Calculated properties

| formula | space group | theory | result |
|---|---|---|---|
| Ru$_{2}$Co$_{11}$NiZn$_{2}$ | I4/mmm, tetragonal | MACE-MPA-0 (machine-learned potential) | polycrystalline shear modulus in the Voigt-Reuss-Hill approximation 86.53 GPa; aggregate Young's modulus Y (VRH) 223.9 GPa; highest Γ-point phonon frequency of the simulation cell 236.4 cm-1; E$_{mix}$ (ref. RuNi$_{6}$Zn and RuCo$_{6}$Zn, both P4/mmm) 6.574 meV per atom; Poisson's ratio from the Hill-averaged bulk and shear moduli 0.293; longitudinal acoustic velocity (polycrystalline average) 5.670 km s⁻¹ |
| BiSbSeTe$_{2}$ | Cm, monoclinic | PET-OMat-S+D3(BJ) (machine-learned potential) | polycrystalline shear modulus in the Voigt-Reuss-Hill approximation 17.65 GPa; aggregate Young's modulus Y (VRH) 45.20 GPa; Poisson's ratio from the Hill-averaged bulk and shear moduli 0.280 |
| Fe$_{4}$CoNi$_{3}$B$_{4}$ | Amm2, orthorhombic | MACE-MPA-0 (machine-learned potential) | polycrystalline shear modulus in the Voigt-Reuss-Hill approximation 120.2 GPa; aggregate Young's modulus Y (VRH) 307.2 GPa; highest Γ-point phonon frequency of the simulation cell 501.8 cm-1; E$_{mix}$ (ref. Co$_{5}$Ni$_{3}$B$_{4}$ and Fe$_{5}$Ni$_{3}$B$_{4}$, both Amm2) -5.627 meV per atom; Poisson's ratio from the Hill-averaged bulk and shear moduli 0.277; longitudinal acoustic velocity (polycrystalline average) 7.071 km s⁻¹ |
| TaMo3C2N2 | P-6m2 | PET-OMAD-S (machine-learned potential) | polycrystalline shear modulus in the Voigt-Reuss-Hill approximation 212.8 GPa; aggregate Young's modulus Y (VRH) 525.6 GPa; elastic stiffness coefficient c$_{11}$ 563.5 GPa; elastic stiffness coefficient c$_{12}$ 187.6 GPa; elastic stiffness coefficient c$_{13}$ 186.6 GPa; elastic stiffness coefficient c$_{33}$ 751.9 GPa |
| GaAl3SbPAs2 | Amm2 | PBEsol+D3 | polycrystalline shear modulus in the Voigt-Reuss-Hill approximation 37.92 GPa; aggregate Young's modulus Y (VRH) 96.76 GPa; highest Γ-point phonon frequency of the simulation cell 400.1 cm-1; Poisson's ratio from the Hill-averaged bulk and shear moduli 0.276; H$_{V}$ (empirical estimate) 5.726 GPa; longitudinal acoustic velocity (polycrystalline average) 5.514 km s⁻¹ |
| YScIr | P$\bar{6}$2m, hexagonal | MACE-MPA-0 (machine-learned potential) | polycrystalline shear modulus in the Voigt-Reuss-Hill approximation 27.64 GPa; aggregate Young's modulus Y (VRH) 75.44 GPa; elastic stiffness coefficient c$_{11}$ 122.3 GPa; elastic stiffness coefficient c$_{12}$ 82.22 GPa; elastic stiffness coefficient c$_{13}$ 77.55 GPa; elastic stiffness coefficient c$_{33}$ 117.9 GPa |
| Pd$_{4}$Cu$_{3}$Ga$_{2}$ | P$\bar{3}$m1, trigonal | PET-OMat-S (machine-learned potential) | polycrystalline shear modulus in the Voigt-Reuss-Hill approximation 39.34 GPa; aggregate Young's modulus Y (VRH) 108.4 GPa; elastic stiffness coefficient c$_{11}$ 236.1 GPa; elastic stiffness coefficient c$_{12}$ 122.0 GPa; elastic stiffness coefficient c$_{13}$ 96.87 GPa; elastic stiffness coefficient c$_{33}$ 232.2 GPa |
| NbP$_{4}$ | C2/c, monoclinic | PET-OMAD-S (machine-learned potential) | polycrystalline shear modulus in the Voigt-Reuss-Hill approximation 80.14 GPa; aggregate Young's modulus Y (VRH) 197.8 GPa; highest Γ-point phonon frequency of the simulation cell 484.8 cm-1; Poisson's ratio from the Hill-averaged bulk and shear moduli 0.234; longitudinal acoustic velocity (polycrystalline average) 7.389 km s⁻¹; shear sound speed (polycrystalline) 4.353 km s⁻¹ |